compound  symmetry  case  functional  remark  result
LiPSe2  No. 9  -  PBEsol  -  hole effective mass (harmonic mean over directions) 0.345 m_e
Lu2ScAlO6  No. 87  at 8 GPa  PBEsol  doubtful  hole effective mass (harmonic mean over directions) 1.304 m_e
Sn2ZrTiO6  No. 99  -  r2SCAN  -  hole effective mass (harmonic mean over directions) 0.519 m_e; energy relative to the Pmm2 phase -8.53 meV atom⁻¹
α-NaOH  No. 63  -  SCAN  -  hole effective mass (harmonic mean over directions) 1.464 m_e